DFT results

Within DFT-HSE06, orthorhombic GaPt3Y4 (space group Pmm2, No. 25) (under biaxial strain of -1% in the (001) plane) is found to have a V/N of 22 A^3/atom.

tetragonal GaAl2P2As (space group I4mm, No. 107) was studied in DFT-PBEsol, where its V/N equals 17 A^3/atom.

W2S3Se (space group Cm) was studied in rev-vdW-DF2, where its V/N equals 19 A^3/atom.

tetragonal GeO (space group P4/nmm, No. 129) was studied in rev-vdW-DF2, where its V/N equals 14 A^3/atom.

monoclinic C12Cl8AuN5O3 (space group C2, No. 5) was studied in rVV10, where its V/N equals 18 A^3/atom.

Within PET-OMat-S (machine-learned potential), monoclinic ZrHf2Pb2O8 (space group C2/m, No. 12) (under 15 GPa) is found to have a V/N of 14 A^3/atom.

orthorhombic Ti2MgO4 (space group Cmcm, No. 63) (under biaxial strain of -1.5% in the (001) plane) was studied in PET-OMAD-S (machine-learned potential), where its V/N equals 9 A^3/atom.

Within DFT-r2SCAN, NiRuAl3 (space group Cmcm) is found to have a V/N of 13 A^3/atom.

Within DFT-PBEsol, tetragonal ZnAgSbO4 (space group I-4, No. 82) is found to have a V/N of 16 A^3/atom.

Within MACE-MPA-0 (machine-learned potential), trigonal BiSnAg2Au (space group P3m1, No. 156) is found to have a V/N of 25 A^3/atom.

Within DFT-r2SCAN, cubic SnMn7 (space group Fm-3m, No. 225) is found to have a V/N of 16 A^3/atom.

Within DFT-PBEsol, tetragonal SnAu2Ni5 (space group I4/mmm, No. 139) is found to have a V/N of 13 A^3/atom.

Within DFT-r2SCAN, tetragonal NiSr3N2O (space group P4/mmm, No. 123) (under biaxial strain of +1.5% in the (001) plane) is found to have a V/N of 18 A^3/atom.

monoclinic AlSiGe2C3N (space group Pm, No. 6) was studied in DFT-PBEsol, where its V/N equals 11 A^3/atom.

Within DFT-r2SCAN, rhombohedral PdBaC2O6 (space group R-3m, No. 166) is found to have a V/N of 13 A^3/atom.

Within DFT-HSE06, tetragonal Zn4Ag4Li (space group I4/mmm, No. 139) is found to have a V/N of 16 A^3/atom.

Within DFT-r2SCAN, CdZnSSe (space group P63mc) is found to have a V/N of 24 A^3/atom.

Within SevenNet-0 (machine-learned potential), Nb5Mo3 (space group P4/mmm) (at 5 GPa) is found to have a V/N of 17 A^3/atom.

Al3SiCP2N (space group Pm) (Pm order with 62% unlike pairs) was studied in DFT-PBEsol, where its V/N equals 15 A^3/atom.

trigonal Ag2Ni3Co (space group P3m1, No. 156) was studied in MACE-MPA-0 (machine-learned potential), where its V/N equals 13 A^3/atom.

AgBi2F8 (space group C2/m) (at 5 GPa) was studied in DFT-PBEsol, where its V/N equals 12 A^3/atom.

Within BEEF-vdW, Zn4Sn2Te3Se3 (space group C2/m) is found to have a V/N of 28 A^3/atom.

Within DFT-r2SCAN, CaAgGa3 (space group I-4m2) is found to have a V/N of 20 A^3/atom.

Within DFT-r2SCAN, double perovskite NbLa2LiO6 (under biaxial strain of -2.4% in the (001) plane) is found to have a V/N of 13 A^3/atom.